Calculated properties

β-phase Si3N4(0001) with surface densities of 6.0 nm⁻² for fluorine and 6.0 nm⁻² for NH, etch step (*N)2SiF2 + Cl(g) → (*N)SiClF2 + *N• (Cl• breaking the Si-N back bond, from the Si side; once the site has reacted with 1 HF; the site also has a dative bond to *NH2), lateral cell area of 1.50 nm²; HSE06-D3(BJ)//r²SCAN+rVV10 (remark: not checked against measurements; other bonds change too; without the halogen atom's spin-orbit coupling); reaction energy (from the separated reactants to the product): -0.53 eV; reaction energy (from the separated reactants to the product, at the best site found): -0.56 eV
4H-SiC (P63mc), Au on Si's site, 4H polytype, charge -2, spin 1/2, on the hexagonal site of Si, about Cs symmetry, nucleus: Si with 4 C at 1.82 to 1.90 Å, 3.1 Å from the atom with the most spin, mean of 4 alike; DD-PBE0 on HSE06 geometries (remark: the isotropic part lacks core polarization); isotropic ²⁹Si hyperfine coupling a: 10.8 MHz; axial ²⁹Si hyperfine coupling b (A∥ = a + 2b): -0.27 MHz
(2×2)-O/Ru(0001) (0.25 ML, hcp hollow), surface O atom (bonded to 3 Ru, and to Hf of the adsorbate; 0.1 Å above the adsorbate-free surface's top heavy atom) beside intact adsorbed Hf(OtBu)4, adsorbate coverage of 0.57 per nm²; PBEsol ΔSCF on r²SCAN+rVV10 geometries (remark: its lab check passed, but had no case like this; a bond of the surface opens); core-level O 1s binding energy (from the Fermi level, calibrated to one measured line): 530.86 eV
missing O atom near the interface of amorphous Al2O3 with amorphous SiO2, 5.2 Å into the amorphous Al2O3 from interface 1, total charge 0, reaction: among the atoms of the O vacancy + H2, a step that breaks Al-O, Al-H, Al-H, Al-O, Al-H and Al-O and forms Al-O, Al-O, Al-O and Al-H; r2SCAN (remark: one path at one site in one model; a more direct path may be much lower; more than one step, with one saddle converged; not checked against measurements); forward barrier: 0.94 eV
aqueous oxidation of the Si-Si bond of SiH(OH)-SiH2 in the ring SiH(OH)(SiH2)5 (a cluster model of amorphous silicon) by peracetic acid, stepwise oxidation mechanism, 3 additional explicit waters, etchant concentration 1 mol/L; ωB97M-V/SMD//B3LYP-D4 (remark: this method missed its lab check); electronic energy of the reactant complex relative to the separated reactants: -43.5 kJ/mol; electronic energy of the first transition state relative to the separated reactants (Si-O forms and 2 H transfers): 4.9 kJ/mol; electronic energy of the intermediate relative to the separated reactants (adduct): 0.5 kJ/mol; electronic energy of the second transition state relative to the separated reactants (Si-O forms, Si-Si breaks and O-O breaks): 14.5 kJ/mol; electronic energy of the product complex relative to the separated reactants: -567.0 kJ/mol
Rh (Fm-3m), bismuth diffusion via vacancies, substitutional on the Rh site, paired with V_Rh; RPBE on r²SCAN geometries (remark: not checked against measurements); migration barrier (in all three dimensions): 1.82 eV; top of the highest hop in which the guest moves (above the lowest guest-vacancy pair): 0.65 eV; solute-vacancy binding energy (positive if they attract): 0.63 eV
shorted thin-film capacitor of wurtzite-structured Al0.67Sc0.33N(0001) with Ti-terminated TiN(111) as top and bottom electrodes, 8 cation planes thick, ordered alloy with zigzag chains of the rarer cation, rock-salt TiN strained to fit the film, single domain, with Ga in place of all the outermost cations at its top interface; r²SCAN+rVV10 (remark: not checked against measurements; the electrode is strained by up to 5.6%; an interface reacted; carriers spilled into the film in r2SCAN+rVV10, so barriers and fields reflect a pinned band edge, not the interface); difference between the polarities in the two interfaces' mean electron barrier (polarized up minus down): 0.01 eV; voltage on the top electrode that makes both polarities equally stable (to first order): 0.60 V
Si–H bond breaking by F⁻ attack on Si(SiH3)(SnH3)(OH)-H in water (cluster model for SiGeSn), 3 extra explicit H2O, [etchant] = 1 M, associative pathway; ωB97M-V/C-PCM//B3LYP-D4 (remark: this method missed its lab check; the change with temperature is unreliable); log10 of the Eyring rate per bond in s⁻¹ (80 °C, 1 mol/L of etchant): -0.6
H-transfer step from adsorbed CHNCH to the Pt(111) surface, CHNCH* → CHNC* + H*; rev-vdW-DF2 (remark: not checked against measurements); reaction energy (each species adsorbed separately): 0.21 eV
reaction AlH3(N(CH3)3)* → AlH3* + N(CH3)3* on Al/Ni-terminated NiAl(110) precovered with 2.4 dmap per nm², 1.64 nm² cell, dmap: 1-dimethylamino-2-propoxide; harmonic transition-state theory on r²SCAN+rVV10//rev-vdW-DF2 (remark: the same calculation in rev-vdW-DF2 missed its lab check on clean surfaces' barriers; the layer has a lower arrangement that the search missed; the barrier may be far too high, as the path may not begin at the reactant's lowest pose; any barrier to entering the layer is left out; may be too fast, as any rise to the separated fragments isn't counted); log10 of the reaction probability per collision from the gas (300 °C, if the layer doesn't block it): 0.0
Si2Cl6 on an otherwise clean Ti(0001) surface, molecular adsorbate, areal density 0.84 nm⁻²; r²SCAN+rVV10 (remark: the slab's magnetism is unchecked; the slab's magnetism is probably much exaggerated; at best metastable, as a reacted form is lower in r2SCAN+rVV10; some Bader basins are ill defined); net Bader charge on the adsorbate: -0.26 e
gas-phase reaction Sn(SiMe3)Cl3 → SnCl3 + SiMe3; a collision-limit estimate on r²SCAN-D4//PBE0-D3(BJ) (remark: not checked against measurements); log10 of an upper bound on the high-pressure rate constant in s⁻¹ (400 °C): -2.3
amorphous SiO2 between TiN(001) electrodes with 1.7 more O per nm², Ti atom (bonded to 5 N at 1.98 to 2.25 Å and 1 Si at 2.98 Å; 2.2 Å from the defect's centre; in the electrode's outer plane) at an O vacancy (2.0 Å into the amorphous SiO2 from the electrode's outer plane) in a stack; LAK ΔSCF on r²SCAN geometries (remark: atoms' shifts narrowly missed their lab check; one small model of the interface); core-level Ti 2p binding-energy shift (relative to the same atom without the defect): -0.15 eV
(101) surface of α-cristobalite SiO2 with 4.9 Q³ silanols/nm², band of the O-H stretch of weakly hydrogen-bonded OH bonded to Si (the higher in wavenumber of 2 such; 3 modes per cell) at the reacting site before the step O-H* + Hf(OMe)4 → O-Hf(OMe)3* + MeOH, lateral cell size 1.6 nm²; r²SCAN+rVV10 (remark: not checked against measurements); infrared intensity (per cell, field normal to the surface): 12 km/mol
Si out-diffusion at the Al-terminated (110) face of γ-TiAl, indices of the four-atom cell, 1.5 Si atoms/nm², from its most stable site up to 2.15 Å deep to that on the surface; rev-vdW-DF2 (remark: not checked against measurements; a whole plane shifted sideways, so it may depend on the slab's size; metastable, as a structure with a displaced host atom lies over 1 eV lower; a lower route may have been missed; the saddle leads to a state with a displaced host atom; not the effective barrier, as the route passes a lower minimum that would trap the atom); energy of the saddle point relative to the starting site (without zero-point energy): 0.00 eV
the Mo adatom on Si-terminated C11b MoSi2(112), top atoms shifted to the lowest form found in the cut's own cell; r2SCAN (remark: this method missed its lab check on pure metals' adatoms; a lower path may exist; may depend on the cell's size; uses lower magnetic states in which it wasn't relaxed; this form of the face wouldn't be stable in equilibrium; may not be converged with the cell's size); activation energy of diffusion, formation plus migration (along [11-1], stoichiometric crystal at 300 °C): 3.78 eV; activation energy of diffusion, formation plus migration (across [11-1], stoichiometric crystal at 300 °C): 3.88 eV